Compound; Symmetry; System; Method; Remark; Result
FeF2; C2/m; (110) surface, 3.7 Å film; r2SCAN meta-GGA; "not the ground state; doubtful: it includes the strain energy of another functional's geometry"; γ_surf 0.45 J m-2
ordered Mg0.5Zn0.5S; Pmc2_1, no. 26; (010)-oriented surface, 13.5 Å film; PBEsol+D3; -; electron affinity χ 3.51 eV
SrMgAgSn2; I-4m2, no. 119; (100)-oriented surface, 13.8 Å film; r2SCAN+D3(BJ); -; γ_surf 0.99 J m-2
Y3PtIn5; P-62m, no. 189; (10-10)-oriented surface, 12.8 Å film; HSEsol; doubtful: it includes the strain energy of another functional's geometry; γ_surf 1.20 J m-2
alpha-Sn; -; substitutional Mo dopant, 1 in 32; r2SCAN meta-GGA; -; "unit cell dimension a 6.548 Å; average of the 4 shortest interatomic distances from the doping site 2.729 Å; per-atom volume change ΔV/V0 -0.888 %"
IrCoPtAl; P4mm, no. 99; (110)-oriented surface, 3.9 Å film; HISS; doubtful: it includes the strain energy of another functional's geometry; γ_surf 2.22 J m-2
K2MnH6; Fm-3m, no. 225; (110)-oriented surface, 8.6 Å film; HSE06 hybrid DFT; -; magnetization M 0.33 μB/atom
Na2SrCoO4; I-4, no. 82; -; PET-OMat-S+D3(BJ) (machine-learned potential); -; "G_VRH 28.97 GPa; isotropic Young's modulus in the Voigt–Reuss–Hill (VRH) scheme 76.58 GPa; elastic modulus C11 181.6 GPa; elastic modulus C12 48.96 GPa; elastic modulus C13 36.92 GPa; elastic modulus C33 83.80 GPa"
Sr2NiCuP2; P-6m2, no. 187; (11-20)-oriented surface, 5.9 Å film; PBEsol+DMFT; -; computed band gap 0.00 eV
Mg3Ga; Pm-3m, no. 221; (111)-oriented surface, 7.5 Å film; r2SCAN meta-GGA; -; "average nearest-neighbor distance 3.026 Å; distance between the top and bottom atomic planes of the slab 5.250 Å; min. internuclear distance 3.006 Å"
Ga5Al3As6Sb2; Pm; neutral Ga vacancy (site 2 of 5), 32-atom cell, from the pure elements; DFT (PBEsol); -; formation energy 2.74 eV
AgIn; P6/mmm, no. 191; Ag-site Pb, 1 in 18; DFT (PBEsol); -; substitution energy E_sub 1.18 eV